Computed values

[HSE06 on r2SCAN geometries] amorphous In-Zn mixed oxide with a molar In-to-Zn ratio of 2:1, O atom (bonded to 3 In; to 4 In without the defect; 2.29 Å from the defect) at an O vacancy holding two H (charge 0; as two H on metals; the missing O was bonded to 3 In and 1 Zn; nearest metals In at 2.0 Å, In at 2.1 Å, In at 2.4 Å, Zn at 2.7 Å and In at 3.3 Å) (remark: such values missed their lab check; a learned potential made the glass): quadrupole coupling C_Q of ¹⁷O = 3.48 MHz
[LAK on r2SCAN geometries] amorphous In-Ga-Zn-O (In:Ga:Zn = 1:4:1), In atom (bonded to 5 O; 3.67 Å from the defect) at an O vacancy holding one H (charge +1; as H on metal; the missing O was bonded to 3 Ga; nearest metals Ga at 1.8 Å, Ga at 2.0 Å, Ga at 2.5 Å, Ga at 3.4 Å and In at 3.6 Å) (remark: such values missed their lab check, which had only other elements; a learned potential made the glass): quadrupole coupling C_Q of ¹¹⁵In = -301 MHz
[LAK with a full core hole on r2SCAN geometries] low-density amorphous InGaZnO₄ (5.53 g/cm³), O atom (neighbours Ga at 1.83 Å (which has 5 O), Zn at 1.96 Å (4 O), Zn at 2.03 Å (4 O), Zn at 2.23 Å (4 O)), pristine structure from quench run 5, 1 eV line broadening, absolute energy scale set by the measured peak of ZnO (remark: not checked against measurements; a learned potential made the glass): peak cross-section of the O K-edge absorption (1st of 2 peaks) = 1.02 Mb, peak cross-section of the O K-edge absorption (2nd of 2 peaks) = 1.16 Mb
[r2SCAN with HSE06 band edges] Ga₃AlP₄ (space group P4̄3m), Ir atom occupying a Ga lattice site (IrGa), chemically ordered alloy (remark: a lower state may be missing; such peaks were too low in GaN): emission peak if radiative (electron capture at charge +1) = 1.27 eV